Calculated properties

According to r2SCAN+U, triclinic CuMoF6 [P-1, triclinic] has a Pugh's ratio B/G of 1.43, a vl of 3.66 km/s, a shear sound velocity of 2.20 km/s, an average speed of sound of 2.43 km/s, a θ_Debye of 309 K and a κph,min of 0.82 W/(m·K).
According to DFT-r2SCAN, YGeSe [I4/mmm] has a ρλ along the worst axis of 259 ×10⁻¹⁶ Ω m².
At the r2SCAN+rVV10 level, monoclinic palladium acetate (PdH6C4O4) [P2_1/m, monoclinic] shows a b-axis electron effective mass of 4.0 mₑ.
At the r2SCAN+rVV10 level, tetragonal ThBi2 [P4/nmm, tetragonal] shows a shear modulus G of 32.1 GPa, an E of 83.8 GPa, a Poisson's coefficient ν of 0.31, a crystallographic density Dx of 11.3 g/cm3, a bulk modulus of 71.4 GPa and a universal anisotropic index of 1.0.